Simulation summary

r2SCAN+D4 gives Cl6GaW in #6 a maximum on-site magnetic moment of 1.03 μ_B and a μ_0M_s of 0.00 T.
r2SCAN+U gives Fe3Li3NiO8 in #166 a maximum on-site magnetic moment of 3.99 μ_B, a μ_0M_s of 0.00 T and a magnetic energy difference ΔE = E_other − EFM (lowest-energy other order) of -3 meV per magnetic atom.
r2SCAN meta-GGA predicts that FeIrRh in #123 has a maximum on-site magnetic moment of 3.27 μ_B, a μ_0M_s of 0.00 T, an absolute spin polarisation at the Fermi level of 0.0 % and a magnetic energy difference ΔE = E_other − EFM (lowest-energy other order) of -90 meV per magnetic atom.
r2SCAN meta-GGA gives EuH2Rh5 in #65 a maximum on-site magnetic moment of 6.46 μ_B, a μ_0M_s of 0.60 T, an absolute spin polarisation at the Fermi level of 44 % and a magnetic energy difference ΔE = E_other − EFM (lowest-energy other order) of 28 meV per magnetic atom.